Computed values

Within PBEsol on rescaled r2SCAN geometries, a free-standing 1.13 nm thick (11-20) film of MoP (P-6m2) (7 atomic layers, with 5.6 H atoms/nm² adsorbed in an ordered layer on the top face) (remark: not checked against measurements) is found to have a surface binding energy per adsorbed H atom with respect to ½ H2 (negative if favourable, not ZPE-corrected) of -0.74 eV.